Calculated properties

Compound & Symmetry & Case & Functional & Remark & Result \\
\hline
orthorhombic VZr$_2$Ge$_6$ & C222 & - & r2SCAN & - & density of states N(E) averaged over approximately E$_F$ ± 0.2 eV 0.354 states/eV per atom; shear modulus (VRH average) 92.68 GPa; Young's modulus (Voigt–Reuss–Hill average) 223.2 GPa; Poisson's ratio from the Hill-averaged bulk and shear moduli 0.204; polycrystalline longitudinal sound velocity 5.844 km/s; S-wave velocity of the polycrystalline material 3.564 km/s \\
tetragonal Ru$_4$LaCaGe$_4$ & P4/mmm & same cell size and shape as CaLaCo$_4$Ge$_4$ & PBEsol & - & density of states N(E) averaged over approximately E$_F$ ± 0.2 eV 0.684 states/eV per atom \\
tetragonal CoS & P4$_2$/mmc & - & AM05 & - & density of states N(E) averaged over approximately E$_F$ ± 0.2 eV 1.077 states/eV per atom; average Fermi velocity 2.398 10⁵ m/s \\
hexagonal SnCoZn$_2$ & P6$_3$/mmc & - & PBEsol & - & density of states N(E) averaged over approximately E$_F$ ± 0.2 eV 0.357 states/eV per atom \\
orthorhombic CuV$_2$ & Fmmm & - & PBEsol & - & density of states N(E) averaged over approximately E$_F$ ± 0.2 eV 0.812 states/eV per atom; average Fermi velocity 3.338 10⁵ m/s; shear modulus (VRH average) 57.79 GPa; Young's modulus (Voigt–Reuss–Hill average) 157.0 GPa; Poisson's ratio from the Hill-averaged bulk and shear moduli 0.359; polycrystalline longitudinal sound velocity 5.955 km/s \\
monoclinic TiTaSi$_3$C$_5$ & Cm & uniaxial strain ε = -2% along [001] & r2SCAN & - & density of states N(E) averaged over approximately E$_F$ ± 0.2 eV 0.177 states/eV per atom; E$_{strain}$ 5.425 meV atom⁻¹; uniaxial stress σ (positive in tension) -7.256 GPa \\
Fe2Co3MnNi2 & Cmmm & - & PBEsol & not the ground state & density of states N(E) averaged over approximately E$_F$ ± 0.2 eV 1.325 states/eV per atom; spin polarization ratio near the Fermi energy 19.77 %; maximum spin magnetic moment on a single atom 2.219 Bohr magnetons; E$_{MAE}$ (easy axis > 0) 0.016 meV atom⁻¹; magnetocrystalline anisotropy energy per unit volume (positive values favor an easy axis) 0.251 MJ/m³; atomic orbital magnetic moment (most magnetic element) 0.045 Bohr magnetons \\
hexagonal MoCdN$_2$ & P6$_3$mc & uniaxial strain ε = -1% along [0001] & v2-sregTM & - & density of states N(E) averaged over approximately E$_F$ ± 0.2 eV 0.140 states/eV per atom \\
rhombohedral Ni$_2$PdCo$_5$ & R3m & under an applied pressure of 10 GPa & r2SCAN & - & density of states N(E) averaged over approximately E$_F$ ± 0.2 eV 0.876 states/eV per atom; spin polarization ratio near the Fermi energy -68.78 %; maximum spin magnetic moment on a single atom 1.963 Bohr magnetons \\
tetragonal HfTe & P4/nmm & under biaxial strain of +3.6% in the (001) plane, other dimensions fixed & HISS & - & density of states N(E) averaged over approximately E$_F$ ± 0.2 eV 0.544 states/eV per atom \\
tetragonal RuSrAs & P4/nmm & - & BEEF-vdW & - & density of states N(E) averaged over approximately E$_F$ ± 0.2 eV 0.628 states/eV per atom \\
Ni3In & P63/mmc & no spin & r2SCAN & - & density of states N(E) averaged over approximately E$_F$ ± 0.2 eV 1.339 states/eV per atom \\
monoclinic Ti$_2$NiS$_4$ & C2/m & under an applied pressure of 2 GPa & PBEsol & - & density of states N(E) averaged over approximately E$_F$ ± 0.2 eV 0.321 states/eV per atom \\
tetragonal AgHf & P4/nmm & - & BLYP & - & density of states N(E) averaged over approximately E$_F$ ± 0.2 eV 0.549 states/eV per atom; average Fermi velocity 5.039 10⁵ m/s \\
tetragonal Au$_3$Ni & I4/mmm & - & revTPSS & doubtful: the average over energy may be far from the value at the Fermi level itself, and can even change the other way & density of states N(E) averaged over approximately E$_F$ ± 0.2 eV 0.611 states/eV per atom \\
orthorhombic CuCo$_2$Ca$_2$O$_5$ & Amm2 & - & optPBE-vdW & - & density of states N(E) averaged over approximately E$_F$ ± 0.2 eV 0.695 states/eV per atom; spin polarization ratio near the Fermi energy -55.19 %; maximum spin magnetic moment on a single atom 1.617 Bohr magnetons \\
cubic CuPt & Pm-3m & - & r2SCAN & - & density of states N(E) averaged over approximately E$_F$ ± 0.2 eV 1.211 states/eV per atom; average Fermi velocity 3.060 10⁵ m/s \\
tetragonal Pd$_5$Pt$_2$Fe$_3$ & P4/mmm & - & r2SCAN & - & density of states N(E) averaged over approximately E$_F$ ± 0.2 eV 0.706 states/eV per atom; spin polarization ratio near the Fermi energy -52.29 %; maximum spin magnetic moment on a single atom 3.419 Bohr magnetons \\
Hf6CoSe2 & P-62m & +2.4% uniaxial strain along [1-100], other dimensions held & r²SCAN+rVV10 & - & density of states N(E) averaged over approximately E$_F$ ± 0.2 eV 0.489 states/eV per atom; E$_{strain}$ 7.077 meV atom⁻¹; uniaxial stress σ (positive in tension) 5.088 GPa \\
tetragonal AlPtAgTi & I-4m2 & same cell size and shape as TiCoPtAl & rev-vdW-DF2 & - & density of states N(E) averaged over approximately E$_F$ ± 0.2 eV 0.387 states/eV per atom; average Fermi velocity 2.348 10⁵ m/s \\
Zr2NbGe2 & P4/mbm & - & PBEsol & - & density of states N(E) averaged over approximately E$_F$ ± 0.2 eV 0.492 states/eV per atom; shear modulus (VRH average) 100.1 GPa; Young's modulus (Voigt–Reuss–Hill average) 247.0 GPa; c$_{11}$ 292.8 GPa; c$_{12}$ 96.87 GPa; c$_{13}$ 96.47 GPa \\
hexagonal BiIn & P-6m2 & uniaxial strain ε = -2% along [0001] & TM & doubtful: it relaxed to a cell whose proportions differ from the given one's by over 8% & density of states N(E) averaged over approximately E$_F$ ± 0.2 eV 0.545 states/eV per atom; average Fermi velocity 11.07 10⁵ m/s; E$_{strain}$ 1.772 meV atom⁻¹; uniaxial stress σ (positive in tension) -1.514 GPa \\
orthorhombic PbRh$_2$As & Pmc2$_1$ & - & HSE06 & - & density of states N(E) averaged over approximately E$_F$ ± 0.2 eV 0.178 states/eV per atom \\
Sr4AuCu3 & Pmm2 & - & LDA & - & density of states N(E) averaged over approximately E$_F$ ± 0.2 eV 0.521 states/eV per atom \\